Computed values

1. Ni6InSn (P-6m2): GAM formation energy -0.24 eV/atom
2. Sr3Al2O6 (tristrontium aluminate) (I4/mmm): DFT-PBEsol formation energy -3.02 eV/atom; vs experimental value: Sr3Al2O6 (Pa-3): formation enthalpy -3544.7 kJ/mol, or -3.3398 eV/atom (298 K)
3. InNbO4 (indium orthoniobate) (I-4m2): RPA@r2SCAN formation energy -2.33 eV/atom
4. Ge3SeS5 (P3m1): DFT-r2SCAN (remark: doubtful: it includes the strain energy of another functional's geometry) formation energy -0.25 eV/atom
5. Ta3Ga4 (Immm): GAM formation energy -0.27 eV/atom
6. NiS (nickel sulphide) (Fm-3m): DFT-PBEsol (remark: doubtful) formation energy -0.32 eV/atom; vs experimental value: NiS (α): formation enthalpy -82 kJ/mol, or -0.425 eV/atom
7. Ir3PtAl4 (P4/mmm): DFT-r2SCAN formation energy -1.02 eV/atom
8. LaCuOS (lanthanum copper oxysulfide) (P4/nmm): DFT-r2SCAN formation energy -2.31 eV/atom
9. Ba2HgTe2F2 (P-4m2): DFT-HSE06 formation energy -2.39 eV/atom
10. Ti2VAu (P4/mmm): SevenNet-0 (machine-learned potential) formation energy -0.28 eV/atom
11. Ti3GeN2 (P63/mmc): rev-vdW-DF2 (remark: doubtful: it includes the strain energy of another functional's geometry) formation energy -1.53 eV/atom
12. Li2AgIrCl6 (P-3m1): SCAN (remark: doubtful: it includes the strain energy of another functional's geometry) formation energy -1.08 eV/atom
13. KGeO6I (P312): DFT-PBEsol formation energy -1.23 eV/atom
14. Ti3Zn (Pm-3n): DFT-HSE06 formation energy -0.07 eV/atom
15. Na2MgZrS4 (P2/m): MS0 formation energy -1.61 eV/atom
16. AsPS3 (Pc): DFT (LDA) (remark: doubtful: it relaxed to a cell whose proportions differ from the given one's by over 8%) formation energy -0.24 eV/atom
17. Mg2ScAg (P4mm): PET-OMat-S (machine-learned potential) formation energy -0.15 eV/atom
18. ordered PbSe1.5S0.5 (Fmm2): PET-OMAD-S (machine-learned potential) formation energy -0.31 eV/atom
19. ordered Ta0.25Nb0.75Ga (Cm): DFT-PBEsol formation energy -0.35 eV/atom
20. CsHg2 (Imma): PET-OMat-S (machine-learned potential) (remark: doubtful: it relaxed to a cell whose proportions differ from the given one's by over 8%) formation energy -0.29 eV/atom
21. ordered Cd0.75Mg0.25S0.5Se0.5 (R3m): DFT-r2SCAN formation energy -0.97 eV/atom
22. Cu2HfBr6 (R-3): DFT-r2SCAN formation energy -1.14 eV/atom
23. K2TlAsCl6 (R3): DFT (LDA) formation energy -1.50 eV/atom
24. Mo2CuAl9 (P312): MS-PBEl formation energy -0.18 eV/atom